First-principles data

Q: What does r2SCAN give for SrMgCu₁₀ (Pmmm)?
A: The L* is 84, the CIELAB a* is 3, the CIELAB yellow-blue coordinate b* is 6 and the C* value in CIELAB color space is 7.

Task: estimate the r2SCAN result for Nb₆Mo₅Si (Immm).
Answer: mean atoms-in-molecules (AIM) charge on Nb 0.65 e, mean atoms-in-molecules (AIM) charge on Mo -0.56 e and mean atoms-in-molecules (AIM) charge on Si -1.08 e

Task: estimate the r2SCAN result for Li₃NdY₂Se₆ (C2/m) (remark: 4f levels left out).
Answer: convex hull distance ΔE_hull 2 meV per atom and ρ_calc 4.75 g cm⁻³

Task: estimate the r2SCAN result for Ca₂NiPt₃As₄ (P-4m2).
Answer: As 4p orbital occupancy per atom 3.8 and centre of gravity of the occupied As 4p states with respect to the Fermi energy -4.34 eV

Task: estimate the r2SCAN result for IrZn2 (I4/mmm).
Answer: ħω_p (intraband, unscreened) 5.78 eV, smallest principal Drude plasma energy ħω_p 5.48 eV, energy of the lowest-lying plasmon 14.03 eV, negative of the ratio of the real to the imaginary part of the permittivity at 633 nm 0.09, solar absorptivity of the opaque material 45 % and luminous transmittance of a 10 nm thick film 28 %

Q: What does r2SCAN give for CaY₂Ag (P4mm)?
A: The Ca 3d PDOS at E_F (states/eV/Ca atom) is 0.39, the Y 4d PDOS at E_F (states/eV/Y atom) is 0.51 and the Ag 4d PDOS at E_F (states/eV/Ag atom) is 0.029.

Task: estimate the r²SCAN + spin-orbit coupling result for C9H6FNO2 (P21/c).
Answer: band gap E_g including spin-orbit coupling (r2SCAN) 3.25 eV

Task: estimate the r2SCAN result for Ca₂RhIrGe₄ (Amm2).
Answer: optical absorption per unit volume of a small spherical particle in water between 400 and 700 nm 20 μm²/μm³ and optical absorption per unit volume of a small spherical particle in water between 700 and 1350 nm 7.7 μm²/μm³

Q: What does r²SCAN+rVV10 give for C₇H₁₅NO₃ (P2₁)?
A: The convex hull distance ΔE_hull is 139 meV per atom, the cohesive energy (E_coh) is 4.30 eV/atom and the ρ_calc is 1.37 g cm⁻³.

Task: estimate the r²SCAN+rVV10 result for Na2Ag2TiS4 (I-42m).
Answer: V_zz(Na) 0.58 ×10²¹ V/m², asymmetry parameter η of the Na EFG tensor 0.63, Na quadrupolar coupling constant C_Q (absolute value) 1.45 MHz, position of the highest-frequency peak in the sodium NQR spectrum 0.774 MHz, V_zz(Ag) -4.84 ×10²¹ V/m² and asymmetry parameter η of the Ag EFG tensor 0.14

Task: estimate the r²SCAN+rVV10 result for Rb₃Pb₂SnCl₉ (P-3m1).
Answer: formation enthalpy -1.69 eV/atom

Q: What does r²SCAN + spin-orbit coupling give for pinchite (Hg₅O₄Cl₂)?
A: The spin splitting ΔE_VB is 0.00 meV, the valence-band spin-splitting coefficient α is 0.00 eV Å, the spin-orbit-induced spin splitting in the conduction band is 0.00 meV and the k-linear conduction-band spin-splitting coefficient is 0.00 eV Å.